DFT results

hybrid DFT (HSE06) gives rhombohedral InAl4N2As3 [R3m, rhombohedral] (using the InGa4N2As3 cell parameters) a calculated band gap of 0.00 eV.
PET-OMAD-S (machine-learned potential) predicts that tetragonal Mg2SnGeP4 [I-4, tetragonal] has a lowest optical phonon at the zone centre (negative if imaginary) of 85.14 cm⁻¹.
rMS-RPBEl predicts that cubic Sc6BCSn2 [Fm-3m, cubic] has a density of states within about 0.4 eV of the Fermi level of 0.359 states/eV per atom and an energy of mixing from Sc3BSn and Sc3CSn in the Pm-3m structure of -7.770 meV/atom.
DFT-PBEsol predicts that orthorhombic RbTe [Pbam, orthorhombic] has a shear modulus (Hill average) of 9.55 GPa, a Young's modulus (Hill average) of 23.73 GPa, a Poisson's ratio (Hill average) of 0.242, a longitudinal speed of sound in a polycrystal of 2.454 km/s and a transverse speed of sound in a polycrystal of 1.431 km/s.
optPBE-vdW predicts that VPt2Ag [P4/mmm] (remark: without LO-TO splitting) has a highest zone-center phonon of 278 cm⁻¹.
DFT-PBEsol gives trigonal In2Ga2As3Sb [P3m1, trigonal] (under 2 GPa pressure) a lowest optical phonon at the zone centre (negative if imaginary) of 23.84 cm⁻¹.
DFT (r2SCAN) gives tetragonal InBiV2O8 [I-4m2, tetragonal] an electron effective mass of 2.88 electron masses.
DFT-PBEsol gives orthorhombic TiV3 [Cmcm, orthorhombic] a volume of 13.8 Å³ per atom.